DFT results

Within r²SCAN+rVV10, antipolar orthorhombic (Pbca) HfO2 with Sr on 3.12% of the cation sites and Ta on 6.25% of the cation sites (stress-free, one quasi-random Hf29Ta2SrO64 cell) (remark: not checked against measurements) is found to have an energy relative to the polar orthorhombic Pca2_1 phase of -20.0 meV per formula unit.